MACE-MPA-0 (machine-learned potential) run on CdLaPd2 [R-3m] finished: atomic volume = 22.7 Å³ per atom
PBEsol run on CoFe2, slab model of the (001) surface, ~12 Å slab cut parallel to the {110} planes of the cubic parent structure finished: lattice constant a = 2.787 angstrom, cell length b = 3.970 angstrom, avg. NN distance r_NN = 2.395 angstrom, distance between the outermost atomic planes = 9.816 angstrom
optB88-vdW run on Ge3Hf5 [P63/mcm], tungsten substitutional on hafnium (WHf) (8-fold site), 1 in every 20 substituted (remark: doubtful: it includes the strain energy of another functional's geometry) finished: substitution energy E_sub = 1.09 eV
HSE03 run on Mg4Pd2GaAl [P-6m2] (remark: doubtful) finished: electronic DOS in a window of about ±0.4 eV centered on the Fermi energy = 0.249 states/eV per atom